DFT results

hexagonal gallium nitride, pair made of a Ca substitutional on Ga and a Mn substitutional on Ga, charge 0, spin 3/2, about Cs symmetry, nucleus: Ga with 4 N at 1.94 to 2.03 Å, 3.15 Å from the atom with the most spin by r²SCAN on HSE06 geometries -> nuclear quadrupole coupling constant (NQCC) of gallium-69 19.3 MHz, Voronoi atomic spin population ρ 0.006 electrons
β-Ga2O3 [C2/m], Li on Ga's site next to a vacancy of O, charge +1, spin 1/2, on the Ga site with 4 O at a mean 1.84 Å and the O site with 3 Ga at a mean 1.91 Å, about C1 symmetry, nucleus: Ga with 4 O at 1.83 to 1.86 Å, 3.32 Å from the atom with the most spin by PBEsol on HSE06 geometries -> nuclear quadrupole coupling constant (NQCC) of gallium-69 16.5 MHz, Voronoi atomic spin population ρ -0.001 electrons